PET-OMat-S (machine-learned potential) run on LiIn2AsS2 in I-4m2 finished: average volume per atom = 25.4 Å³ per atom
revTPSS run on monoclinic Cl2ILa in P21/m, #11 (remark: doubtful) finished: directional harmonic mean hole mass ⟨1/mh*⟩⁻¹ = 1.641 m_0